DFT results

r2SCAN+SOC predicts that a neutral Pd_{i} center in Ca2ZrPd9 (P4/mmm, no. 123) (24-atom cell, from the pure elements) (remark: doubtful: it includes the strain energy of another functional's geometry) has a formation energy of 2.1 eV.
r2SCAN+rVV10 predicts that a nanosheet of Zr2Sn2S7Se (Pm, no. 6) (1 layer) has an average electron effective mass of 0.37 m0.
PBEsol gives a Te_{Ga} center in hexagonal InGaO3 (7.14% Te) a calculated largest energy gap near the Fermi level of 1.200 eV and a calculated ε(lowest unoccupied) − ε(highest occupied) of 0.000 eV. In experiments on undoped InGaO3 (β-Ga2O3 type, C2/m), the band gap is 3.3 eV (approximate).
r²SCAN predicts that Cr12FeRu2 (I4/m, no. 87) (remark: doubtful) has a mean atomic volume of 12 A^3/atom.
r2SCAN+D3(BJ) gives a nanosheet of BiSbTe3 (Pmn21, no. 31) (2 layers) an average electron effective mass of 0.15 m0.
PBEsol+DMFT gives Br substituting for Se in FeTeSe (P2/m) (1 in 8) a maximum long-time d-shell magnetic moment in the paramagnetic phase of 0.328 Bohr magnetons and a largest instantaneous d-shell magnetic moment of 1.670 Bohr magnetons.
HSE06 gives D019 trinickel aluminide a net magnetic moment μ of 0.4 Bohr magnetons per atom. When Ni3Al (L12, Pm-3m) is measured, the saturation moment per atom is 0.0575 μB.
HSEsol predicts that Mg2CdZn2S5(100) (I-4m2, no. 119) (7.8 Å film) (remark: doubtful: it includes the strain energy of another functional's geometry) has a surface energy γ of 0.6 J/m^2.